Formula	Space group	System	Method	Remark	Formation enthalpy [eV]
BaMg$_{3}$Ga$_{2}$	P$\bar{1}$, #2	neutral barium vacancy, 36-atom supercell, elemental reference states	HSE06 hybrid DFT	doubtful: it includes the strain energy of another functional's geometry	3.34
Sc$_{6}$PdSi$_{2}$	P31m, #157	neutral silicon vacancy, 27-atom supercell, elemental reference states	N12	doubtful: it includes the strain energy of another functional's geometry	2.70